Calculated properties

[r2SCAN+rVV10] GaSiTe in R-3m: formation energy from the elements = -0.25 eV/atom
[r2SCANh] Y17Ir6AsO36 in P1, #1: formation energy from the elements = -2.96 eV/atom
[r2SCAN+rVV10] MgCl2·H2O in Pnma, #62: formation energy from the elements = -1.70 eV/atom [experiment: formation enthalpy = -231.15 kcal/mol for MgCl2(H2O)]
[r2SCAN+U] Bi2FeGaO6 in P1, #1: formation energy from the elements = -1.64 eV/atom
[r2SCAN] Zr5Te4 in I4/m, #87: formation energy from the elements = -0.96 eV/atom
[r2SCAN] LiIrAl2 in Fm-3m, #225: formation energy from the elements = -0.79 eV/atom
[r2SCANh] Be8Cd8Ge16BiP31 in P1, #1: formation energy from the elements = -0.20 eV/atom
[HSE06] Sr2GeO4 in Pna21, #33: formation energy from the elements = -2.58 eV/atom